Computed values

compound, symmetry, system, functional, E_vac − E_CBM [eV]
thortveitite-type Sc2Ge2O7, C2/m, "(110) surface, ending in 2 O over Sc, from the bulk band edges", HSE06, 2.48
potassium metaarsenate (KAsO3), "P212121, #19", "(010)-oriented surface, O termination above O, from the bulk band edges", HSE06, 3.73
α-ruthenium tetraphosphide(001) surface, -, "2 P termination above P, from the bulk band edges", HSE06, 4.40
Ba4TiRu3O12(10-11) surface, "R-3m, #166", "Ba termination above O, from the bulk band edges", r²SCAN, 2.89